Al7P4As3 (R3m, #160), R3m order with 29% unlike pairs
functional: GFN1-xTB (tight binding)
remark: doubtful: it includes the strain energy of another functional's geometry
total energy minus that of the R3m configuration in which 43% of pairs are unlike: 5.548 meV/atom

Ga3Al4P7 (R3m), R3m order with 29% unlike pairs
functional: LDA
remark: doubtful: it includes the strain energy of another functional's geometry
total energy minus that of the R3m configuration in which 43% of pairs are unlike: -0.934 meV/atom